Computed values

r2SCAN+rVV10 run on GaInCuAgTe4 [I-4, No. 82] finished: distance to the next valence band = 0.00 eV
r²SCAN run on Zr3Na4S8 [R-3m, No. 166] finished: distance to the next valence band = 0.00 eV
r²SCAN run on Sn2CaSrO6 [Pmc21, No. 26] finished: distance to the next valence band = 0.00 eV
r2SCAN+rVV10 run on LiIn2PaSe4 [P2/m] finished: distance to the next valence band = 0.64 eV
r2SCAN+rVV10 run on KZrSe2F [P21/m] finished: distance to the next valence band = 0.17 eV
r²SCAN run on Al12CaSi4O27 [P-3, No. 147] finished: distance to the next valence band = 0.00 eV
r²SCAN run on CsNaBe2F6 [C2/c] finished: distance to the next valence band = 0.09 eV
r2SCAN+rVV10 run on PbCsIBr2 [P4/mbm, No. 127] finished: distance to the next valence band = 0.85 eV
r2SCAN+rVV10 run on Pm2NdLi3Te6 [C2/m, No. 12] finished: distance to the next valence band = 0.07 eV
r²SCAN run on MgY2S4 [Pnma, No. 62] finished: distance to the next valence band = 0.04 eV
r2SCAN+rVV10 run on C8H4N4S2 [P21/c, No. 14] finished: distance to the next valence band = 0.01 eV
r²SCAN run on NaMgAsO4 [Pnma] finished: distance to the next valence band = 0.00 eV